We ran rVV10 on Mo3WSe4Te4 (No. 44) (biaxial ε∥ = +0.75%, (010) plane) and found that its longest distance from W to its first shell of neighbours is 2.773 Å and its strain normal to the (010) plane is -0.429 %.
When ReW3 (No. 10) (biaxial ε∥ = +1%, (001) plane) is calculated with DFT (PBEsol), the longest distance from W to its first shell of neighbours is 2.747 Å and the strain normal to the (001) plane is -0.842 %.
When ordered W0.375Mo0.625N (No. 8) (biaxial ε∥ = +2%, (001) plane) is calculated with DFT (PBE), the longest distance from W to its first shell of neighbours is 2.253 Å and the strain normal to the (001) plane is -1.402 %.
When MoW2 (No. 69) (-1.5% uniaxial strain parallel to [100]) is calculated with DFT (PBE), the longest distance from W to its first shell of neighbours is 2.751 Å and the mean transverse strain is 0.416 %.
We ran DFT (PBE) on ordered W0.2Mo0.8 (No. 69) (biaxial ε∥ = -1%, (001) plane) and found that its longest distance from W to its first shell of neighbours is 2.754 Å and its strain normal to the (001) plane is 0.891 %.
When ordered W0.25Mo0.75O3 (No. 6) (-2.4% uniaxial strain parallel to [100]) is calculated with rev-vdW-DF2, the longest distance from W to its first shell of neighbours is 1.960 Å and the mean transverse strain is 0.870 %.
When MoWGeSi3 (No. 6) (biaxial ε∥ = +2%, (001) plane) is calculated with DFT (PBEsol), the longest distance from W to its first shell of neighbours is 2.712 Å and the strain normal to the (001) plane is -0.719 %.
When MoW2TaP4 (No. 25) (+2% uniaxial strain parallel to [100]) is calculated with DFT (PBE), the longest distance from W to its first shell of neighbours is 2.501 Å and the mean transverse strain is -0.488 %.
We ran DFT (PBE) on AgW3 (No. 10) (biaxial ε∥ = +1%, (010) plane) and found that its longest distance from W to its first shell of neighbours is 3.413 Å and its strain normal to the (010) plane is -0.929 %.
When NbWMo6 (Pmmm) (+3.6% uniaxial strain along [100]) is calculated with DFT (PBE), the longest distance from W to its first shell of neighbours is 2.774 Å and the mean transverse strain is -0.849 %.
We ran PBE+D3(BJ) on MoW2S5Se (No. 8) (-1% uniaxial strain parallel to [010]) and found that its longest distance from W to its first shell of neighbours is 2.523 Å and its mean transverse strain is 0.206 %.
We ran DFT (PBEsol) on TaWCN (Cm) (+1.5% uniaxial strain along [010]) and found that its longest distance from W to its first shell of neighbours is 2.246 Å and its mean transverse strain is -0.324 %.
We ran DFT (r2SCAN) on TaWAs2 (Pmm2) (-1.2% biaxial strain in the (100) plane) and found that its longest distance from W to its first shell of neighbours is 2.559 Å and its strain normal to the (100) plane is 1.058 %.
We ran DFT (LDA) on W6C5 (No. 12) (+0.5% uniaxial strain parallel to [100]) and found that its longest distance from W to its first shell of neighbours is 2.272 Å and its mean transverse strain is -0.136 %.
When W4MoN5 (Cm) (-1% uniaxial strain along [100]) is calculated with DFT (PBE), the longest distance from W to its first shell of neighbours is 2.226 Å and the mean transverse strain is 0.363 %.
We ran DFT (PBE) on WGeSi (Cm) (+1% biaxial strain in the (001) plane) and found that its longest distance from W to its first shell of neighbours is 2.802 Å and its strain normal to the (001) plane is -0.408 %.
We ran PBE+D3(BJ) on MoW3S4Se4 (No. 25) (biaxial ε∥ = +1%, (010) plane) and found that its longest distance from W to its first shell of neighbours is 2.528 Å and its strain normal to the (010) plane is -0.350 %.
When W3MoSe8 (Imm2) (-2% biaxial strain in the (010) plane) is calculated with PBE+D3(BJ), the longest distance from W to its first shell of neighbours is 2.525 Å and the strain normal to the (010) plane is 0.807 %.
When WSnO5 (No. 31) (+0.8% uniaxial strain parallel to [001]) is calculated with DFT (PBE), the longest distance from W to its first shell of neighbours is 2.100 Å and the mean transverse strain is -0.214 %.
We ran rev-vdW-DF2 on ordered W0.25Mo0.75Te2 (No. 44) (biaxial ε∥ = -1.2%, (001) plane) and found that its longest distance from W to its first shell of neighbours is 2.735 Å and its strain normal to the (001) plane is 0.407 %.
We ran DFT (r2SCAN) on ZrWO5 (Pm) (-1% biaxial strain in the (001) plane) and found that its longest distance from W to its first shell of neighbours is 2.062 Å and its strain normal to the (001) plane is 0.455 %.
We ran r2SCAN+D3(BJ) on WMo3S4Te4 (Pm) (+1% biaxial strain in the (001) plane) and found that its longest distance from W to its first shell of neighbours is 2.847 Å and its strain normal to the (001) plane is -1.104 %.
We ran DFT (PBE) on W3Ta (No. 40) (+2.25% uniaxial strain parallel to [001]) and found that its longest distance from W to its first shell of neighbours is 3.226 Å and its mean transverse strain is -0.781 %.
We ran DFT (r2SCAN) on Mo2WTa3 (No. 38) (-0.75% uniaxial strain parallel to [010]) and found that its longest distance from W to its first shell of neighbours is 2.815 Å and its mean transverse strain is 0.245 %.
When WTe2 (No. 31) (+1% uniaxial strain parallel to [010]) is calculated with r2SCAN+D3(BJ), the longest distance from W to its first shell of neighbours is 2.859 Å and the mean transverse strain is -0.290 %.
When ordered WSe1.25Te0.75 (No. 8) (biaxial ε∥ = +0.8%, (100) plane) is calculated with PBE+D3(BJ), the longest distance from W to its first shell of neighbours is 2.729 Å and the strain normal to the (100) plane is -0.333 %.
We ran PBE+D3(BJ) on ordered W0.25Mo0.75S2 (No. 8) (-2% uniaxial strain parallel to [010]) and found that its longest distance from W to its first shell of neighbours is 2.406 Å and its mean transverse strain is 0.424 %.
We ran DFT (PBEsol) on NbWMo5 (Fmm2) (+1.6% uniaxial strain along [001]) and found that its longest distance from W to its first shell of neighbours is 2.738 Å and its mean transverse strain is -0.486 %.
When W2NbMoGe2Si6 (Pm) (-2% biaxial strain in the (001) plane) is calculated with DFT (PBEsol), the longest distance from W to its first shell of neighbours is 2.756 Å and the strain normal to the (001) plane is 0.908 %.
We ran DFT (r2SCAN) on IrRu5MoW (No. 38) and found that its longest distance from W to its first shell of neighbours is 2.764 Å.
When MoW2Si6 (No. 12) (biaxial ε∥ = +1%, (001) plane) is calculated with DFT (PBEsol), the longest distance from W to its first shell of neighbours is 2.638 Å and the strain normal to the (001) plane is -0.345 %.
We ran r2SCAN+D3(BJ) on MoWP2I2 (No. 26) and found that its longest distance from W to its first shell of neighbours is 3.009 Å.